Computed values

Within PBEsol, InLaRb<sub>2</sub>O<sub>4</sub> in P2/m is found to have a polycrystalline transverse sound velocity of 2.541 km/s and a Debye temperature Θ<sub>D</sub> from the average sound velocity of 326.2 K.

Ni<sub>2</sub>Pt<sub>3</sub>Fe in P-1 (P-1 ordering) was studied in EAM (force field), where its polycrystalline transverse sound velocity equals 1.728 km/s and its Debye temperature Θ<sub>D</sub> from the average sound velocity equals 249.3 K.

Within PET-OMAD-S (machine-learned potential), CaSrB<sub>4</sub>C<sub>4</sub> in P4/nbm is found to have a polycrystalline transverse sound velocity of 5.337 km/s and a Debye temperature Θ<sub>D</sub> from the average sound velocity of 791.2 K.

Within r2SCAN, UPSe in P4/nmm is found to have a polycrystalline transverse sound velocity of 2.398 km/s and a Debye temperature Θ<sub>D</sub> from the average sound velocity of 283.9 K.

Within PBEsol, Ga5AlN6 in Pmm2 is found to have a polycrystalline transverse sound velocity of 4.371 km/s and a Debye temperature Θ<sub>D</sub> from the average sound velocity of 646.3 K.

PdPtFe<sub>6</sub> in Cm was studied in MACE-MPA-0 (machine-learned potential), where its polycrystalline transverse sound velocity equals 2.018 km/s and its Debye temperature Θ<sub>D</sub> from the average sound velocity equals 287.9 K.

Cr<sub>2</sub>Ca<sub>3</sub>O<sub>7</sub> in I4/mmm was studied in PBEsol (remark: not the ground state), where its polycrystalline transverse sound velocity equals 4.442 km/s and its Debye temperature Θ<sub>D</sub> from the average sound velocity equals 663.7 K.

MgAl2Se4 in Aem2 was studied in MACE-MPA-0 (machine-learned potential), where its polycrystalline transverse sound velocity equals 2.391 km/s and its Debye temperature Θ<sub>D</sub> from the average sound velocity equals 266.8 K.

Within SevenNet-0+D3(BJ) (machine-learned potential), ordered Cs<sub>1.5</sub>Rb<sub>0.5</sub>Se in Fmmm is found to have a polycrystalline transverse sound velocity of 1.135 km/s and a Debye temperature Θ<sub>D</sub> from the average sound velocity of 104.7 K.

Within r2SCAN, Co<sub>7</sub>Ti in P-6m2 (remark: doubtful) is found to have a polycrystalline transverse sound velocity of 1.901 km/s and a Debye temperature Θ<sub>D</sub> from the average sound velocity of 288.0 K.

Ti4NbW3Cu4 in P-1 was studied in MACE-MPA-0 (machine-learned potential), where its polycrystalline transverse sound velocity equals 2.707 km/s and its Debye temperature Θ<sub>D</sub> from the average sound velocity equals 365.2 K.

Co<sub>2</sub>TiGe in P4<sub>2</sub>/mmc was studied in PET-OMat-S (machine-learned potential), where its polycrystalline transverse sound velocity equals 2.842 km/s and its Debye temperature Θ<sub>D</sub> from the average sound velocity equals 406.1 K.